Within r²SCAN, ordered In0.25Ga0.75Ni [R-3m, No. 166] (uniaxial strain ε = +4.5% along [11-20]) is found to have a D(E) averaged from about 0.2 eV below to about 0.2 eV above EF of 0.417 states/eV per atom, an energy difference ΔE with respect to the unstrained lattice of 9.042 meV/atom and a uniaxial tensile stress (negative in compression) of 5.255 GPa.
Ga4SbBi3 [P-43m, No. 215] was studied in SCAN, where its D(E) averaged from about 0.2 eV below to about 0.2 eV above EF equals 0.078 states/eV per atom.
Within PBEsol, In5AgLa [P4/mmm, No. 123] (-0.75% (001) biaxial strain) is found to have a D(E) averaged from about 0.2 eV below to about 0.2 eV above EF of 0.435 states/eV per atom, an energy difference ΔE with respect to the unstrained lattice of 0.660 meV/atom and a direction-averaged in-plane stress σip (positive for tension) of -0.564 GPa.
HfTe [P-6m2, No. 187] was studied in LDA, where its D(E) averaged from about 0.2 eV below to about 0.2 eV above EF equals 0.114 states/eV per atom.
WNb [Amm2, No. 38] (uniaxial strain ε = +0.8% along [001]) was studied in PBEsol, where its D(E) averaged from about 0.2 eV below to about 0.2 eV above EF equals 0.614 states/eV per atom, its energy difference ΔE with respect to the unstrained lattice equals 0.621 meV/atom and its uniaxial tensile stress (negative in compression) equals 1.535 GPa.
Within HSE06+D3(BJ), Pt2NbS4Se2 [C2/m, No. 12] (at p = 6 GPa) is found to have a D(E) averaged from about 0.2 eV below to about 0.2 eV above EF of 0.228 states/eV per atom.
Within r²SCAN, CuRu2Hf [P4/mmm, No. 123] is found to have a D(E) averaged from about 0.2 eV below to about 0.2 eV above EF of 1.062 states/eV per atom, a Fermi velocity averaged over the Fermi surface of 3.603 10⁵ m/s, a G_VRH of 89.16 GPa, a VRH Young's modulus of 235.8 GPa, a second-order elastic constant C11 of 308.6 GPa and a second-order elastic constant C12 of 160.8 GPa.
Within r2SCAN+D3(BJ), Bi2Te3-type indium(III) telluride (applied [1-100]–[11-20] shear of +4.5%) is found to have a D(E) averaged from about 0.2 eV below to about 0.2 eV above EF of 0.241 states/eV per atom, an energy difference ΔE with respect to the unstrained lattice of 4.696 meV/atom and a τ of 1.090 GPa.
AgCuZnGeTe4 [I-4] (+1% biaxial strain in the (001) plane) was studied in PBEsol, where its D(E) averaged from about 0.2 eV below to about 0.2 eV above EF equals 0.119 states/eV per atom, its energy difference ΔE with respect to the unstrained lattice equals 0.886 meV/atom and its direction-averaged in-plane stress σip (positive for tension) equals 0.517 GPa.
Within HISS+SOC, V2CSb [P63/mmc, No. 194] is found to have a D(E) averaged from about 0.2 eV below to about 0.2 eV above EF of 0.560 states/eV per atom.
Within SG4, epsilon-dititanium nitride [P42/mnm, No. 136] (+1.2% (100) biaxial strain) is found to have a D(E) averaged from about 0.2 eV below to about 0.2 eV above EF of 0.487 states/eV per atom, an energy difference ΔE with respect to the unstrained lattice of 3.822 meV/atom and a direction-averaged in-plane stress σip (positive for tension) of 4.299 GPa.
Experimentally, FeGe (P6/mmm) has an ordered moment of 1.67 μB (hexagonal, for Fe, 4.2 K). Within HSEsol, hexagonal iron germanide [P6/mmm, No. 191] is found to have a D(E) averaged from about 0.2 eV below to about 0.2 eV above EF of 0.316 states/eV per atom, a DOS spin polarization near EF of -10.17 % and a largest on-site spin moment of 2.812 Bohr magnetons.
Within vdW-DF, Al4NiTi [F222, No. 22] is found to have a D(E) averaged from about 0.2 eV below to about 0.2 eV above EF of 0.781 states/eV per atom.
Within optPBE-vdW, Cu2U [Cmcm, No. 63] (remark: doubtful: the cell isn't fully relaxed) is found to have a D(E) averaged from about 0.2 eV below to about 0.2 eV above EF of 3.261 states/eV per atom and a largest on-site spin moment of 0.000 Bohr magnetons.
IrCuLa2As2O2 [P-4m2, No. 115] (-3% (001) biaxial strain) was studied in PBEsol, where its D(E) averaged from about 0.2 eV below to about 0.2 eV above EF equals 0.483 states/eV per atom, its energy difference ΔE with respect to the unstrained lattice equals 13.70 meV/atom and its direction-averaged in-plane stress σip (positive for tension) equals -3.900 GPa.
Within rSCAN, TiMo3 [Immm] is found to have a D(E) averaged from about 0.2 eV below to about 0.2 eV above EF of 0.629 states/eV per atom and a Fermi velocity averaged over the Fermi surface of 5.263 10⁵ m/s.
Within PBEsol, Al6Cu2AgNi [P3m1, No. 156] is found to have a D(E) averaged from about 0.2 eV below to about 0.2 eV above EF of 0.288 states/eV per atom, a G_VRH of 58.83 GPa, a VRH Young's modulus of 151.2 GPa, a second-order elastic constant C11 of 196.5 GPa, a second-order elastic constant C12 of 88.46 GPa and a second-order elastic constant C13 of 59.03 GPa.
VWB4 [Pmmm] (+2% uniaxial strain along [100], other dimensions held) was studied in HSE06, where its D(E) averaged from about 0.2 eV below to about 0.2 eV above EF equals 0.309 states/eV per atom, its energy difference ΔE with respect to the unstrained lattice equals 6.829 meV/atom and its uniaxial tensile stress (negative in compression) equals 12.93 GPa.
Within LDA, NiPt2Pd3Fe2 [Pmm2, No. 25] (remark: doubtful) is found to have a D(E) averaged from about 0.2 eV below to about 0.2 eV above EF of 0.996 states/eV per atom.
AlHfGe [Cmcm, No. 63] was studied in HSE06, where its D(E) averaged from about 0.2 eV below to about 0.2 eV above EF equals 0.354 states/eV per atom.
Within PBEsol, In4AuAgYb2 [Amm2, No. 38] (+3% strain along [010], no Poisson relaxation) (remark: doubtful: the average over energy may be far from the value at the Fermi level itself, and can even change the other way) is found to have a D(E) averaged from about 0.2 eV below to about 0.2 eV above EF of 2.359 states/eV per atom.
Measurements on unstrained CoFe (Pm-3m) find an ordered moment of 2.9 μB (for Fe). Within PBEsol, CoFe [C2/m] (+3% biaxial strain in the (001) plane, other dimensions held) is found to have a D(E) averaged from about 0.2 eV below to about 0.2 eV above EF of 1.953 states/eV per atom, a Fermi velocity averaged over the Fermi surface of 1.946 10⁵ m/s, a DOS spin polarization near EF of 29.96 %, a largest on-site spin moment of 1.016 Bohr magnetons, an energy difference ΔE with respect to the unstrained lattice of 28.79 meV/atom and a direction-averaged in-plane stress σip (positive for tension) of 11.61 GPa.
AlGa2InP2N2 [P2, No. 3] (uniaxial strain ε = -1% along [010]) was studied in r²SCAN, where its D(E) averaged from about 0.2 eV below to about 0.2 eV above EF equals 0.044 states/eV per atom, its energy difference ΔE with respect to the unstrained lattice equals 0.523 meV/atom and its uniaxial tensile stress (negative in compression) equals -0.956 GPa.
Within r²SCAN, SnNiPt5Si2 [I-4m2, No. 119] (in the unit cell of Pt5NiGeSi2) is found to have a D(E) averaged from about 0.2 eV below to about 0.2 eV above EF of 0.308 states/eV per atom.
Au7Pt [I4/mmm] was studied in r²SCAN, where its D(E) averaged from about 0.2 eV below to about 0.2 eV above EF equals 0.290 states/eV per atom.
GaIn2Zn2Ge [P1, No. 1] was studied in MS-B86bl, where its D(E) averaged from about 0.2 eV below to about 0.2 eV above EF equals 0.327 states/eV per atom.
Within PBEsol, LaMg2Ca [Fm-3m, No. 225] is found to have a D(E) averaged from about 0.2 eV below to about 0.2 eV above EF of 0.990 states/eV per atom and a Fermi velocity averaged over the Fermi surface of 3.322 10⁵ m/s.
Within r²SCAN, Au2ScYGe2 [P3m1, No. 156] (remark: doubtful: the average over energy may be far from the value at the Fermi level itself, and can even change the other way) is found to have a D(E) averaged from about 0.2 eV below to about 0.2 eV above EF of 0.335 states/eV per atom.
Within r²SCAN, Cu2BaO3 [Cmmm, No. 65] is found to have a D(E) averaged from about 0.2 eV below to about 0.2 eV above EF of 0.294 states/eV per atom.
ZnPd4La [Cmmm, No. 65] was studied in SCAN, where its D(E) averaged from about 0.2 eV below to about 0.2 eV above EF equals 0.337 states/eV per atom.
SnNi2V [P21/m, No. 11] was studied in BEEF-vdW, where its D(E) averaged from about 0.2 eV below to about 0.2 eV above EF equals 0.731 states/eV per atom.
Within PBEsol+SOC, BiSc4Se3 [Pmmm, No. 47] (+2.4% strain along [010], no Poisson relaxation) is found to have a D(E) averaged from about 0.2 eV below to about 0.2 eV above EF of 0.604 states/eV per atom.